Simulation summary

Formula & Symmetry & System & Theory & Result \\
\hline
CdI2-type hafnium disulfide & - & - & DFT (r2SCAN) & computed smallest direct gap 2.209 eV \\
(0 0 1) anhydrite-type NaO$_{4}$Cl surface & - & 3.6 Å thick film & DFT (PBEsol) & ionization energy 7.42 eV \\
BiSb$_{3}$Se$_{2}$Te$_{4}$ & - & v$_{Te}^{0}$ center (site 1 of 4) in a sheet, calculated in a cell of 20 atoms & PBE+rVV10L & computed widest gap near the Fermi level 0.416 eV; computed gap between filled and empty levels 0.416 eV \\
CrFeO$_{3}$ & R$\bar{3}$ & - & DFT (r2SCAN) & largest spin moment on one atom 3.970 μB \\
Hf3As2S3 & P-62m & - & DFT (PBEsol) & volume 19.8 Å³ per atom \\
CoAg & P-6m2 & (11-20) surface, 4.0 Å film & DFT (PBEsol) & work function 4.51 eV \\
ordered W$_{0.5}$Mo$_{0.5}$N & P6$_{3}$/mmc & - & DFT (PBE) & lattice constant a 2.857 Å; lattice constant c 11.53 Å \\
(1 0 0) HfNF surface & Pmn2$_{1}$ & 5.0 Å thick film & DFT (PBE) & ionization energy 5.85 eV \\